Computed values

Calculations on orthorhombic ordered TaGa₀.₇₅Al₀.₂₅ (No. 25) (+1.5% uniaxial strain along [001]) with PBEsol+SOC yield a density of states within about 0.2 eV of the Fermi energy of 0.226 states/eV per atom.
With PET-OMat-S (machine-learned potential), we obtain for orthorhombic ordered In₀.₅Ga₀.₅Bi (No. 25) (remark: doubtful: it relaxed to a cell whose proportions differ from the given one's by over 8%) a lowest Γ-point phonon frequency excluding acoustic modes (imaginary reported as negative) of 28.88 cm^-1.
Calculations on rhombohedral Au₂SnSb₂ (No. 166) (+1.5% biaxial strain in the (0001) plane) with LDA yield an atomic volume of 23.1 A^3/atom.
With revPBE0, we obtain for tetragonal Hg₃S₂Se (No. 119) a calculated energy gap of 0.79 eV.